Within GGA-PBEsol, Sr2N2H in C2/c, monoclinic is found to have a lowest optical phonon at the zone centre (negative if imaginary) of 99.28 cm⁻¹.
InGaAlBAs4 in I-4, tetragonal was studied in GFN1-xTB (tight binding), where its lowest optical phonon at the zone centre (negative if imaginary) equals -27.15 cm⁻¹.
Within r²SCAN, Ga3PN2 in Cmc2_1, orthorhombic (lattice fixed to that of Ga3AsN2) is found to have a lowest optical phonon at the zone centre (negative if imaginary) of 117.0 cm⁻¹.
HfTi2S6 in R-3, rhombohedral (lattice fixed to that of HfZr2S6) was studied in r2SCAN+D3(BJ) (remark: doubtful: the cells may differ in a second way, such as a distortion that only some of them made, so their differences needn't come from the stated change), where its lowest optical phonon at the zone centre (negative if imaginary) equals 68.37 cm⁻¹.